Calculated properties

Crystal  Space group  System  Theory  Result
Li3Ag3Sn2  Pmm2  +2% biaxial strain in the (001) plane, other dimensions held  PBEsol  average nearest-neighbour interatomic distance 2.854 angstrom; minimum first-shell distance around Li 2.837 angstrom; longest Li–neighbour distance in the first coordination sphere 3.064 angstrom
BiVO2Se2  Cmmm  -  PBE  E_f -0.9 eV per atom
Cs2TeCl3Br3  R3m  -  PBEsol  ΘD (elastic) 128.6 K
Mg4Co2O7  Cmc2_1  -  PBE+U  E_f -2.2 eV per atom